First-principles data

rock-salt TiC (Fm-3m) (uniaxial [111] strain of +2%) was studied in HSE06, where its DOS near E<sub>F</sub> (about ±0.2 eV) equals 0.102 states/eV per atom, its elastic strain energy equals 5.966 meV atom⁻¹ and its applied uniaxial stress (σ > 0 for tension) equals 9.890 GPa.